1. V3Si on Si(111), with segregated S: r²SCAN with HSE06 band edges (remark: this method failed its lab check) Schottky barrier to the conduction band 0.63 eV, Schottky barrier to the valence band 0.49 eV